According to BEEF-vdW, the (10-10) surface of Nb2PtAl3 (P63/mmc) (4.5 Å film) (remark: doubtful: it includes the strain energy of another functional's geometry) has a surface energy of 2.15 J m-2.

According to PBEsol, the (100) face of Y$_2$Co$_2$Zn (Immm, orthorhombic) (8.1-Å-thick slab) has a surface energy of 1.52 J m-2.

According to r2SCAN+rVV10, the (010) face of Rb$_2$Cu$_2$ZrS$_4$ (C2/m, monoclinic) (7.6-Å-thick slab) has a surface energy of 0.64 J m-2.

At the mBEEF level, the (101) face of Sr$_2$Cu (I4/mcm, tetragonal) (12.9-Å-thick slab) (remark: doubtful: it includes the strain energy of another functional's geometry) shows a surface energy of 0.36 J m-2.

According to PET-OMat-S (machine-learned potential), the (110) face of MgScCu$_2$ (Fm$\bar{3}$m, cubic) (4.5-Å-thick slab) has a surface energy of 1.15 J m-2.

At the MACE-MPA-0 (machine-learned potential) level, the (100) surface of ZrPd2Cu (Pmmn) (6.8 Å film) shows a surface energy of 1.44 J m-2.

At the r2SCAN level, the (11$\bar{2}$0) face of CaMgAu$_4$In$_2$ (R$\bar{3}$m, rhombohedral) (9.5-Å-thick slab) shows a surface energy of 0.75 J m-2.

According to PET-OMat-S (machine-learned potential), the (110) face of MnFe$_2$CoNi$_2$ (P4mm, tetragonal) (6.9-Å-thick slab) has a surface energy of 2.40 J m-2.

According to PBEsol, the (101) face of Nb$_5$Cu (P4/mmm, tetragonal) (12.4-Å-thick slab) has a surface energy of 2.67 J m-2.

At the optPBE-vdW level, the (110) face of MgY$_2$Sc (P4/mmm, tetragonal) (7.4-Å-thick slab) shows a surface energy of 1.04 J m-2.

At the HSE06 level, the (100) face of MnCo$_3$ (I4/mmm, tetragonal) (6.9-Å-thick slab) (remark: doubtful: it includes the strain energy of another functional's geometry) shows a surface energy of 1.34 J m-2.

At the PBEsol level, the (010) face of Ba$_2$SrAl$_2$As$_4$ (C2/m, monoclinic) (4.2-Å-thick slab) shows a surface energy of 0.56 J m-2.

At the BEEF-vdW level, the (10$\bar{1}$0) face of Zr$_3$NiCu$_2$Al$_3$ (P$\bar{6}$2m, hexagonal) (16.9-Å-thick slab) (remark: doubtful: it includes the strain energy of another functional's geometry) shows a surface energy of 2.04 J m-2.

At the MACE-MPA-0 (machine-learned potential) level, the (001) surface of LaPd2Au (Pmma) (6.8 Å film) shows a surface energy of 0.80 J m-2.

According to r2SCAN+SOC, the (100) face of PdAu (Pmma, orthorhombic) (4.7-Å-thick slab) (remark: doubtful: it includes the strain energy of another functional's geometry) has a surface energy of 1.24 J m-2.

According to EAM (force field), the (110) face of MgZr$_2$Ti (P4/mmm, tetragonal) (8.5-Å-thick slab) has a surface energy of 1.41 J m-2.